Simulation summary

- rutile polymorph of TiO$_2$, single-domain C2/c phase at 0 K, (111) thin film with +0.5% in-plane biaxial strain, axes as in undistorted rutile, a ≤ b, strain held fixed: r2SCAN+rVV10 with PBEsol's Born charges and ε∞ (remark: this method missed its lab check; its symmetry isn't settled; undoped rutile TiO2 comes out much too soft) permittivity between fields of ±1 MV/cm (normal to the film) 267, polarization induced by 1 MV/cm (normal to the film) 23.54 μC/cm², energy density stored at 1 MV/cm (normal to the film) 10.02 J/cm³
- Sr-site co-substituted SrTiO$_3$ perovskite (1 Bi + 1 Li, 4-f.u. cell), most favorable arrangement found, cell and ions relaxed, space group Pm, pseudo-cubic axes with a ≤ b ≤ c, monodomain fixed-strain response at 0 K: r2SCAN+rVV10 with PBEsol's Born charges and ε∞ (remark: this method missed its lab check; the cell is polar, so this may be a frozen ferroelectric's response; omits the quantum motion that keeps real SrTiO3 non-polar) permittivity between fields of ±1 MV/cm (along b) 80.6, polarization induced by 1 MV/cm (along b) 7.05 μC/cm², energy density stored at 1 MV/cm (along b) 3.57 J/cm³
- rutile TiO$_2$ with 2 Y_Ti and 1 V_O per 16-f.u. cell, most stable configuration found, fully relaxed cell, P1 symmetry, parent rutile axes a ≤ b, monodomain response at 0 K and fixed strain: DFT-LDA (remark: the same calculation in r2SCAN+rVV10 missed its lab check; the rutile cell is partly reconstructed; the rutile cell can't hold a distortion that may lower it; seems to include a switch that may be irreversible; the cell is polar, so this may be a frozen ferroelectric's response; undoped rutile TiO2 comes out much too soft) permittivity between fields of ±1 MV/cm (along c) 192, polarization induced by 1 MV/cm (along c, in the stiffer sense) 10.69 μC/cm², energy density stored at 1 MV/cm (along c, in the stiffer sense) 4.90 J/cm³, polarization induced by 1 MV/cm (along c, in the softer sense) 23.14 μC/cm², energy density stored at 1 MV/cm (along c, in the softer sense) 10.07 J/cm³
- anatase TiO2 with 1 S for O in 8 formula units, stress-free, space group Cm, the ideal anatase cell's axes a ≤ b, single domain at 0 K and fixed strain: DFT-LDA (remark: the same calculation in r2SCAN+rVV10 missed its lab check; functionals give different space groups; the cell is polar, so this may be a frozen ferroelectric's response) permittivity between fields of ±1 MV/cm (along b) 94.0, polarization induced by 1 MV/cm (along b) 8.23 μC/cm², energy density stored at 1 MV/cm (along b) 3.39 J/cm³
- rutile TiO2 with 2 Gd for Ti and 1 O vacancy in 12 formula units, lowest arrangement found, stress-free, space group P1, the ideal rutile cell's axes a ≤ b, single domain at 0 K and fixed strain: GGA-PBEsol (remark: the same calculation in r2SCAN+rVV10 missed its lab check; the rutile cell is partly reconstructed; the rutile cell can't hold a distortion that may lower it; seems to include a switch that may be irreversible; the cell is polar, so this may be a frozen ferroelectric's response; undoped rutile TiO2 comes out much too soft) permittivity between fields of ±1 MV/cm (along c) 144, polarization induced by 1 MV/cm (along c, in the stiffer sense) 4.80 μC/cm², energy density stored at 1 MV/cm (along c, in the stiffer sense) 2.28 J/cm³, polarization induced by 1 MV/cm (along c, in the softer sense) 20.50 μC/cm², energy density stored at 1 MV/cm (along c, in the softer sense) 8.31 J/cm³
- periodic stack of TiO$_2$ and SiO$_2$ (001) layers sharing one rutile lattice, 1 and 1 cation planes in turn, stress-free, space group Cmmm, the ideal rutile cell's axes a ≤ b, single domain at 0 K and fixed strain: DFT-LDA (remark: the same calculation in r2SCAN+rVV10 missed its lab check; undoped rutile TiO2 comes out much too soft) permittivity between fields of ±1 MV/cm (normal to the layers) 146, polarization induced by 1 MV/cm (normal to the layers) 12.82 μC/cm², energy density stored at 1 MV/cm (normal to the layers) 5.42 J/cm³
- perovskite SrHfO3, (001) film at +1% biaxial strain, space group Pnma, pseudocubic axes a ≤ b, single domain at 0 K and fixed strain: DFT-LDA (remark: not checked against measurements) permittivity between fields of ±1 MV/cm (normal to the film) 27.6, polarization induced by 1 MV/cm (normal to the film) 2.35 μC/cm², energy density stored at 1 MV/cm (normal to the film) 1.18 J/cm³
- anatase TiO2 with 4 Al for Ti and 2 O vacancies in 8 formula units, lowest arrangement found, stress-free, space group P1, the ideal anatase cell's axes a ≤ b, single domain at 0 K and fixed strain: r2SCAN+rVV10 with PBEsol's Born charges and ε∞ (remark: this method missed its lab check; the anatase cell is probably only metastable; the anatase cell is partly reconstructed) permittivity between fields of ±1 MV/cm (along b) 20.4, polarization induced by 1 MV/cm (along b, in the stiffer sense) 1.65 μC/cm², energy density stored at 1 MV/cm (along b, in the stiffer sense) 0.83 J/cm³, polarization induced by 1 MV/cm (along b, in the softer sense) 1.80 μC/cm², energy density stored at 1 MV/cm (along b, in the softer sense) 0.90 J/cm³
- TiO$_2$:Sn (rutile, 1 Sn_Ti in 8 f.u.), single-domain (101) thin film with in-plane lattice fixed to that of IrO$_2$, P$\bar{1}$ structure, axes as in undistorted rutile, 0 K, constant-strain conditions: r2SCAN+rVV10 with PBEsol's Born charges and ε∞ (remark: this method missed its lab check; for one orientation of the dopants; undoped rutile TiO2 comes out much too soft) permittivity between fields of ±1 MV/cm (normal to the film) 201, polarization induced by 1 MV/cm (normal to the film) 17.74 μC/cm², energy density stored at 1 MV/cm (normal to the film) 6.66 J/cm³
- LaScO$_3$ perovskite, (001) thin film, -1% in-plane biaxial strain, P21/m, pseudocubic setting with a ≤ b, single domain, clamped cell, 0 K: DFT-LDA (remark: not checked against measurements) permittivity between fields of ±1 MV/cm (normal to the film) 30.8, polarization induced by 1 MV/cm (normal to the film) 2.64 μC/cm², energy density stored at 1 MV/cm (normal to the film) 1.34 J/cm³
- anatase TiO2 with 2 Al for Ti and 1 O vacancy in 24 formula units, lowest arrangement found, stress-free, space group P2/m, the ideal anatase cell's axes a ≤ b, single domain at 0 K and fixed strain: GGA-PBEsol (remark: the same calculation in r2SCAN+rVV10 missed its lab check) permittivity between fields of ±1 MV/cm (along b) 57.7, polarization induced by 1 MV/cm (along b) 5.02 μC/cm², energy density stored at 1 MV/cm (along b) 2.50 J/cm³
- perovskite-type BaTiO$_3$ with 1 Ti atom and 2 O atoms removed from a cell of 8 formula units, lowest-energy ordering found, stress-free Cm structure, pseudocubic setting with a ≤ b ≤ c, clamped single-domain response at 0 K: GGA-PBEsol (remark: the same calculation in r2SCAN+rVV10 missed its lab check; seems to include a switch that may be irreversible; the cell is polar, so this may be a frozen ferroelectric's response) permittivity between fields of ±1 MV/cm (along b) 146, polarization induced by 1 MV/cm (along b, in the stiffer sense) 11.46 μC/cm², energy density stored at 1 MV/cm (along b, in the stiffer sense) 6.30 J/cm³, polarization induced by 1 MV/cm (along b, in the softer sense) 14.18 μC/cm², energy density stored at 1 MV/cm (along b, in the softer sense) 4.97 J/cm³
- rutile cell of 8 TiO$_2$ formula units in which 1 La and 1 V occupy Ti sites, most stable configuration found, fully relaxed cell, P1 symmetry, parent rutile axes a ≤ b, monodomain response at 0 K and fixed strain: GGA-PBEsol (remark: the same calculation in r2SCAN+rVV10 missed its lab check; the rutile cell is partly reconstructed; the cell is polar, so this may be a frozen ferroelectric's response; undoped rutile TiO2 comes out much too soft) permittivity between fields of ±1 MV/cm (along c) 38.8, polarization induced by 1 MV/cm (along c, in the stiffer sense) 3.27 μC/cm², energy density stored at 1 MV/cm (along c, in the stiffer sense) 1.61 J/cm³, polarization induced by 1 MV/cm (along c, in the softer sense) 3.42 μC/cm², energy density stored at 1 MV/cm (along c, in the softer sense) 1.73 J/cm³
- perovskite SrTiO$_3$:Ca (4 Ca_Sr per 8 f.u.), one quasi-random cell, (001) film at -3% biaxial strain, space group P42mc, pseudocubic axes a ≤ b, single domain at 0 K and fixed strain: r2SCAN+rVV10 with PBEsol's Born charges and ε∞ (remark: this method missed its lab check; the perovskite cell's tilts and polarity may come from its cation order; for one orientation of the dopants; the cell is polar, so this may be a frozen ferroelectric's response; omits the quantum motion that keeps real SrTiO3 non-polar) permittivity between fields of ±1 MV/cm (normal to the film) 28.3, polarization induced by 1 MV/cm (normal to the film, in the stiffer sense) 2.33 μC/cm², energy density stored at 1 MV/cm (normal to the film, in the stiffer sense) 1.14 J/cm³
- CdHfO$_3$ perovskite, zero-stress R3c structure, a$_{pc}$ ≤ b$_{pc}$ ≤ c$_{pc}$, single domain, fixed strain, T = 0 K: GGA-PBEsol (remark: not checked against measurements) permittivity between fields of ±1 MV/cm (along c) 25.6, polarization induced by 1 MV/cm (along c, in the stiffer sense) 2.15 μC/cm², energy density stored at 1 MV/cm (along c, in the stiffer sense) 1.07 J/cm³, polarization induced by 1 MV/cm (along c, in the softer sense) 2.22 μC/cm², energy density stored at 1 MV/cm (along c, in the softer sense) 1.12 J/cm³
- SrTiO$_3$ perovskite, (001) film clamped to the lattice of SrMoO3, space group Ima2, pseudocubic axes a ≤ b, single domain at 0 K and fixed strain: r2SCAN+rVV10 with PBEsol's Born charges and ε∞ (remark: this method missed its lab check; the cell is polar, so this may be a frozen ferroelectric's response; omits the quantum motion that keeps real SrTiO3 non-polar) permittivity between fields of ±1 MV/cm (normal to the film) 108, polarization induced by 1 MV/cm (normal to the film) 9.49 μC/cm², energy density stored at 1 MV/cm (normal to the film) 4.54 J/cm³